| compound | symmetry | system | method | remark | highest optical phonon frequency at Γ [1/cm] |
|---|---|---|---|---|---|
| Co$_4$CuNiAl$_2$ | Cmmm | - | MACE-MPA-0 (machine-learned potential) | without LO-TO splitting | 320 |
| cesium diuranate | C2/m | - | DFT-PBEsol | without LO-TO splitting | 759 |
| C$_{12}$H$_{11}$Cl$_3$CoN$_6$ | P-1 | - | rVV10 | without LO-TO splitting | 3311 |
| Rb$_4$MoS$_4$ | P-43m | - | DFT-PBEsol | without LO-TO splitting | 367 |
| HgAlSbSe | R3m | - | DFT-PBEsol | without LO-TO splitting | 342 |
| ScPd$_5$Al$_4$ | P4/mmm | - | DFT-PBEsol | without LO-TO splitting | 329 |
| Ba$_2$PtPdSn$_4$ | Amm2 | - | MACE-MPA-0 (machine-learned potential) | without LO-TO splitting | 142 |
| BaLa$_2$CuS$_5$ | I4/mcm | - | PET-OMat-S (machine-learned potential) | without LO-TO splitting | 330 |
| Pb$_2$BO$_3$Br | P321 | - | MACE-MPA-0 (machine-learned potential) | without LO-TO splitting | 1142 |
| CsNaPdSi2 | P-6m2 | - | SevenNet-0 (machine-learned potential) | without LO-TO splitting | 637 |
| La$_4$CuAg$_5$ | Amm2 | - | DFT-PBEsol | without LO-TO splitting | 172 |
| PbGeAs2 | I-42d | - | PET-OMat-S (machine-learned potential) | doubtful: it relaxed to a cell whose proportions differ from the given one's by over 8%; without LO-TO splitting | 253 |
| CaPd2GeSi | P4/nmm | - | DFT-PBEsol | without LO-TO splitting | 356 |
| Y$_2$TaNbSn$_2$ | P-4m2 | - | PET-MAD-S 1.6 (machine-learned potential) | without LO-TO splitting | 192 |
| Ag$_7$Ga$_3$ | C2/m | - | DFT-PBEsol | without LO-TO splitting | 170 |
| TiZr8 | P6/mmm | - | MACE-MPA-0 (machine-learned potential) | without LO-TO splitting | 130 |
| Pb$_5$Se$_2$S$_2$Te | Immm | - | PET-OMat-S (machine-learned potential) | without LO-TO splitting | 195 |
| LaPbO$_2$Br | I4mm | - | DFT-PBEsol | without LO-TO splitting | 421 |
| Ti$_4$PbSiN$_2$ | P2/m | - | DFT-HSE06 | without LO-TO splitting | 642 |
| Na$_2$PbBr$_4$ | C2/m | - | PET-MAD-S 1.6 (machine-learned potential) | without LO-TO splitting | 171 |
| C$_8$H$_7$Cl$_4$N$_2$O$_2$ | P2$_1$/m | at 1.5 GPa | r²SCAN+D3(BJ) | without LO-TO splitting | 3538 |
| C$_7$H$_{10}$O$_5$ | P1 | at 2 GPa | MACE-MPA-0+D3(BJ) (machine-learned potential) | doubtful: it relaxed to a cell whose proportions differ from the given one's by over 8%; without LO-TO splitting | 3205 |
| AgCu$_2$ | Cmcm | - | MACE-MPA-0 (machine-learned potential) | without LO-TO splitting | 201 |
| Sn$_2$Zn$_5$Se$_2$Te$_5$ | R3m | - | PET-OMat-S (machine-learned potential) | without LO-TO splitting | 179 |
| C$_8$H$_7$BrSe$_2$ | P-1 | - | r²SCAN+D3(BJ)-ATM | without LO-TO splitting | 3233 |
| Hg$_4$AgAl$_3$ | P4/mmm | - | DFT-HSE06 | without LO-TO splitting | 182 |
| ZrTiV$_3$Fe | R3m | - | PET-OMat-S (machine-learned potential) | without LO-TO splitting | 350 |
| C$_{16}$H$_{30}$Si$_2$ | P-1 | at 2 GPa | rVV10 | without LO-TO splitting | 3067 |
| VFeCoNi | Pmmm | - | DFT-r2SCAN | doubtful; without LO-TO splitting | 287 |
| CaCd$_2$P$_2$ | P-3m1 | -1% biaxial strain in the (0001) plane | DFT-PBEsol | without LO-TO splitting | 261 |
| lithium metaarsenite | P2$_1$/m | - | rev-vdW-DF2 | without LO-TO splitting | 839 |
| C$_6$H$_6$N$_2$O$_2$Te | P-1 | at 1.5 GPa | rVV10 | without LO-TO splitting | 3332 |